Computed values

At the DFT (r2SCAN) level, an In atom (bonded to 6 O; 3.47 Å from the defect) at an O vacancy holding one H (charge +1; as H on metal; the missing O was bonded to 3 In and 1 Zn; nearest metals In at 2.3 Å, In at 2.4 Å, In at 2.4 Å, Zn at 2.7 Å and In at 2.9 Å) in amorphous In-Zn oxide (In:Zn = 2:1) (remark: not checked against measurements; a learned potential made the glass; the structure isn't a minimum in HSE06; includes a lasting rearrangement of the glass; without the cell's charged background, about 0.2 eV higher per unit of positive charge; with the core hole its sign may differ) shows an In 1s binding energy shift in the initial-state approximation, relative to the In mean in the pristine film of -0.07 eV and a defect-induced initial-state shift in the In 1s binding energy of the same atom of -0.06 eV.

At the DFT (r2SCAN) level, an In atom (bonded to 6 O; 3.84 Å from the defect) at an O vacancy holding one H (charge -1; as H on metal; the missing O was bonded to 1 In and 2 Ga; nearest metals In at 1.5 Å, Ga at 2.1 Å, Ga at 2.1 Å, In at 3.2 Å and Ga at 3.4 Å) in amorphous In-Ga oxide (In:Ga = 2:1) (remark: not checked against measurements; a learned potential made the glass; the structure isn't a minimum in HSE06; it may ionize in a larger cell; metals trap two of the electrons, and in HSE06 such forms are almost never as stable as charge +1; without the cell's charged background, about 0.2 eV higher per unit of positive charge; with the core hole its sign may differ) shows an In 1s binding energy shift in the initial-state approximation, relative to the In mean in the pristine film of -0.05 eV and a defect-induced initial-state shift in the In 1s binding energy of the same atom of 0.04 eV.